Crystal	System	Functional	Remark	Nuclear quadrupole coupling constant C_Q of ¹⁷O [MHz]
a-InGaZnO₄ at a low density of 5.53 g/cm³	O atom (bonded to 2 In and 1 Ga; 3.77 Å from the defect) at an O vacancy (charge 0; the missing O was bonded to 2 In and 1 Ga; nearest metals Ga at 1.8 Å, In at 1.8 Å, In at 2.7 Å, Ga at 2.9 Å and Zn at 3.3 Å)	HSE06 on r2SCAN geometries	such values missed their lab check; a learned potential made the glass	3.96